Simulation summary

Compound  Case  Theory  Remark  Result
wurtzite-type GaN with lithium substituted on 16.7% and tantalum on 16.7% of the cation sites  zero external stress, random alloy modelled by one Ga32Li8Ta8N48 SQS, no domain walls  DFT-PBEsol  not checked against measurements; the gap is narrow, which makes responses unsure  stiffness matrix element C11 233 GPa; stiffness matrix element C12 106 GPa; stiffness matrix element C13 81 GPa; stiffness matrix element C33 174 GPa; stiffness matrix element C44 67 GPa
Y/V co-substituted Pca2₁ ZrO2 (Y on 6.25% of cation sites, V on 6.25% of cation sites)  zero external stress, one Zr28Y2V2O64 SQS supercell, one domain, index 1 for the long axis and 3 for the polar axis, pointing along P relative to fluorite  DFT (r2SCAN)  not checked against measurements; the polar phase is strongly distorted  stiffness matrix element C11 261 GPa; stiffness matrix element C22 337 GPa; stiffness matrix element C33 376 GPa; stiffness matrix element C23 125 GPa; stiffness matrix element C13 90 GPa; stiffness matrix element C12 106 GPa
polar orthorhombic (Pca21) HfO2 with La on 6.25% of the cation sites and V on 6.25% of the cation sites  stress-free, one quasi-random Hf28La2V2O64 cell, single domain, axis 1 the long one and 3 along the polarization as counted from fluorite  DFT (LDA)  not checked against measurements  stiffness matrix element C11 332 GPa; stiffness matrix element C22 369 GPa; stiffness matrix element C33 370 GPa; stiffness matrix element C23 133 GPa; stiffness matrix element C13 110 GPa; stiffness matrix element C12 134 GPa
HfO2:Y (Pca2₁, 12.5% cation-site substitution, 3.12% of O sites vacant for charge balance)  (111) thin film under -2% epitaxial strain, equal biaxial, one Hf28Y4O62 SQS supercell, single-domain, Cartesian 1 along the longest lattice vector of the polar cell, 3 along +P with fluorite as the zero of polarization  DFT-PBEsol  not checked against measurements  stiffness matrix element C11 378 GPa; stiffness matrix element C22 392 GPa; stiffness matrix element C33 393 GPa; stiffness matrix element C23 143 GPa; stiffness matrix element C13 138 GPa; stiffness matrix element C12 163 GPa
Hf0.5Zr0.5O2:Sr (Pca2₁, 6.25% cation-site substitution, 3.12% of O sites vacant for charge balance)  (001) thin film under +2% epitaxial strain, equal biaxial, one Hf15Zr15Sr2O62 SQS supercell, single-domain, Cartesian 1 along the longest lattice vector of the polar cell, 3 along +P with fluorite as the zero of polarization  DFT-PBEsol  not checked against measurements  stiffness matrix element C11 239 GPa; stiffness matrix element C22 314 GPa; stiffness matrix element C33 312 GPa; stiffness matrix element C23 96 GPa; stiffness matrix element C13 76 GPa; stiffness matrix element C12 73 GPa
wurtzite ZnO with cerium substituted on 2.08% of cation sites and a compensating cation-vacancy concentration of 2.08% of cation sites  zero external stress, random alloy modelled by one Zn46CeO48 SQS, no domain walls  hybrid DFT (HSE06)  not checked against measurements  stiffness matrix element C11 196 GPa; stiffness matrix element C12 109 GPa; stiffness matrix element C13 96 GPa; stiffness matrix element C33 212 GPa; stiffness matrix element C44 40 GPa
polar orthorhombic (Pca21) HfO2 with Lu on 6.25% of the cation sites and compensating vacancies on 1.56% of the O sites  (111) film at 0% biaxial strain, one quasi-random Hf30Lu2O63 cell, single domain, axis 1 the long one and 3 along the polarization as counted from fluorite  DFT (LDA)  not checked against measurements  stiffness matrix element C11 412 GPa; stiffness matrix element C22 403 GPa; stiffness matrix element C33 398 GPa; stiffness matrix element C23 139 GPa; stiffness matrix element C13 135 GPa; stiffness matrix element C12 169 GPa